DFT results

orthorhombic O3 Sr2 Te3 Zr2 (Pmmm, #47)
functional: SevenNet-0 (machine-learned potential)
ΔHf: -1.77 eV per atom

rhombohedral C3 Ge1 Pb4 (R3m, #160)
functional: LDA
ΔHf: 1.32 eV per atom

CaPbZr2O6 (Pmm2)
functional: MACE-MPA-0 (machine-learned potential)
ΔHf: -2.94 eV per atom

InAlPBi (P3m1)
functional: PBE
ΔHf: -0.02 eV per atom

orthorhombic Ge1 Ni1 Pd1 Si1 (Pmn21, #31)
functional: PBE
ΔHf: -0.41 eV per atom

orthorhombic C1 Te1 W1 (Cmc21, #36)
functional: PBE
remark: doubtful: it includes the strain energy of another functional's geometry
ΔHf: 0.61 eV per atom

rhombohedral K1 Li1 Nb2 O6 (R3, #146)
functional: MACE-MPA-0 (machine-learned potential)
ΔHf: -2.58 eV per atom

4H-ZnS (P63mc)
functional: PBE
ΔHf: -0.80 eV per atom
experiment: ZnS (zinc blende, F-43m): formation enthalpy = -203 kJ/mol, or -1.05 eV/atom (298 K)

monoclinic As3 Cl3 Sn2 Sr2 (Cm, #8)
functional: optB88-vdW
remark: doubtful: it includes the strain energy of another functional's geometry
ΔHf: -1.18 eV per atom

wurtzite GaP (P63mc)
functional: PET-OMAD-S (machine-learned potential)
ΔHf: -0.40 eV per atom
experiment: GaP (F-43m): formation enthalpy = -103.8 kJ/mol (from red phosphorus)

tetragonal Cu1 Ge1 O2 (P4/nmm, #129)
functional: r2SCAN
ΔHf: -0.78 eV per atom

tetragonal Co1 Cu1 Ge2 La1 (I-4m2, #119)
functional: RPBE
remark: doubtful: it includes the strain energy of another functional's geometry
ΔHf: -0.40 eV per atom

tetragonal Al2 Ga1 In1 P4 (P-4m2, #115)
functional: PBE
ΔHf: -0.46 eV per atom

tetragonal ordered Ge0.5Si0.5C (P-4m2, #115)
functional: PBEsol
ΔHf: 0.05 eV per atom

trigonal S2 Se2 Ta1 W1 (P3m1, #156)
functional: PBE+D3(BJ)
ΔHf: -0.86 eV per atom

cubic Hf1 Se2 (Fm-3m, #225)
functional: PBE+D3(BJ)
ΔHf: -0.96 eV per atom

TiSiC2 (P63mc)
functional: PET-OMAD-S (machine-learned potential)
ΔHf: -0.09 eV per atom

orthorhombic Nb1 Si6 Ta2 (C222, #21)
functional: r2SCAN+rVV10
remark: doubtful: it includes the strain energy of another functional's geometry
ΔHf: -0.50 eV per atom

tetragonal O6 Pb1 Sr1 Zr2 (P4/mmm, #123)
functional: PBE
ΔHf: -2.85 eV per atom

hexagonal Cr6 Ir1 Pd1 (P-6m2, #187)
functional: PBEsol
ΔHf: 0.15 eV per atom

ordered TiS1.5Se0.5, nanosheet
functional: PBE
ΔHf: -1.26 eV per atom

trigonal C2 N4 Nb3 Ta3 (P-3m1, #164)
functional: MACE-MPA-0 (machine-learned potential)
ΔHf: -0.81 eV per atom

PbBr2, sheet
functional: r2SCAN
ΔHf: -1.16 eV per atom

SnGe2C3 (Cc), P1 order
functional: PBEsol
ΔHf: 0.53 eV per atom

cubic Ag7 Nb1 (Im-3m, #229)
functional: PET-MAD-S 1.6 (machine-learned potential)
ΔHf: 0.32 eV per atom

CoPt2Si6 (P-3m1)
functional: r2SCAN
ΔHf: -0.43 eV per atom

triclinic Br7 I1 Ta1 Y1 (P1, #1)
functional: LDA
remark: doubtful: it includes the strain energy of another functional's geometry
ΔHf: -1.51 eV per atom

CsKNb2O6 (P4/mmm)
functional: r2SCAN
ΔHf: -2.62 eV per atom

tetragonal As2 In1 Tl1 (P4/mmm, #123)
functional: SCAN
remark: doubtful: it includes the strain energy of another functional's geometry
ΔHf: 0.12 eV per atom

WTeO6 (Pmmn)
functional: LAK
remark: doubtful: it includes the strain energy of another functional's geometry
ΔHf: -1.50 eV per atom

tetragonal Mo1 N3 Zr2 (I4/mmm, #139)
functional: PBEsol
ΔHf: -1.42 eV per atom

wurtzite BAs (P63mc, #186)
functional: PET-OMAD-S (machine-learned potential)
ΔHf: -0.01 eV per atom